Calculated properties

Formula  Symmetry  System  Functional  Remark  Result
additional Zn atom in F-doped silica glass (SiOF) with 7% F  -  charge +2 e, most stable site in each amorphous cell, cell-averaged  r2SCAN  this method missed its lab check; the glass is a bond-switching model  separation of the zinc atom from its closest neighbor 1.96 Å
W  No. 229  Zn_W at a ⟨100⟩-type edge dislocation, b = ⟨100⟩, ξ ∥ ⟨011⟩, (011) glide plane, defect repeated periodically every 8.9 Å along the line  PBEsol  -  Zn nearest-neighbour distance in bulk 2.75 Å; Lowdin charge of Zn, bulk 1.11 e
zinc interstitial in amorphous Si4O5N2  -  charge +1 e, most stable site in each amorphous cell, cell-averaged  r2SCAN  this method missed its lab check; a learned potential made the glass; charge or spin leaves the guest in some cells  separation of the zinc atom from its closest neighbor 1.88 Å